Computed values

Sc₂Ni₃Si (scandium nickel silicide) in P6₃/mmc by r2SCAN → ⟨σ_abs⟩/V over the 700–1350 nm band for a small sphere in H₂O 4.5 μm² per μm³, ⟨σ_abs⟩/V over the 400–700 nm band for a small sphere in H₂O 15.8 μm² per μm³
intermetallic RuRhCuSn in F4̄3m by PBEsol → calculated electronic band gap 0.00 eV
Cs₆W₂MoO₁₂ (cesium tungsten molybdenum oxide) in Fddd by r2SCAN, of the electrons alone, at long wavelengths → refractive index (RI) 1.594, double refraction 0.031
ferroelectric orthorhombic zirconia, temperature: 300 by Boltzmann equation in PET-OMAD, on a structure that the potential relaxed and DFT didn't → wave-like tunneling fraction of κL at 300 K from the Boltzmann transport equation with a machine learning potential 6 %, τ_4ph⁻¹/τ_tot⁻¹ for heat-carrying phonons at T = 300 K (machine-learned potential, Boltzmann equation) 2 %, Λ50 at 300 K (phonon BTE, MLIP) 25.1 nm